{"compound": "InTeI", "space_group": "#14", "system": "2D sheet, 1-layer", "method": "HSE06@PBE", "E_vac − E_CBM [eV]": 4.22}
{"compound": "Al5PAs3Sb", "space_group": "#44", "system": "(010)-oriented surface, t_film = 8.2 Å", "method": "HSE06", "E_vac − E_CBM [eV]": 3.99}
{"compound": "ZnBaO2", "space_group": "#152", "system": "(10-10)-oriented surface, t_film = 17.0 Å", "method": "vdW-DF-C09", "E_vac − E_CBM [eV]": 1.59}
{"compound": "BaHCl", "space_group": "P4/nmm", "system": "(100) surface, 11.1 Å film", "method": "HSE06", "E_vac − E_CBM [eV]": 1.05}
{"compound": "NbScSi2", "space_group": "#31", "system": "(010)-oriented surface, t_film = 13.9 Å", "method": "LDA", "E_vac − E_CBM [eV]": 2.46}
{"compound": "Li2HOI", "space_group": "#62", "system": "(001)-oriented surface, t_film = 9.9 Å", "method": "HSE06", "E_vac − E_CBM [eV]": 1.76}
{"compound": "Al2GaN3", "space_group": "#44", "system": "(010)-oriented surface, t_film = 18.7 Å", "method": "PBE+D3(BJ)", "E_vac − E_CBM [eV]": 3.25}
{"compound": "beta-Y2Si2O7", "system": "(110)-oriented surface, t_film = 16.3 Å", "method": "LDA", "E_vac − E_CBM [eV]": 2.57}